C3H9Br2IS (C2/c, #15) | DFT-PBEsol | formation energy: -0.28 eV per atom
NaGaCl3Br (Cm), -1.2% uniaxial strain along [010] | DFT-PBEsol | energy relative to the unstrained cell: 0.438 meV/atom | uniaxial stress, positive in tension: -0.111 GPa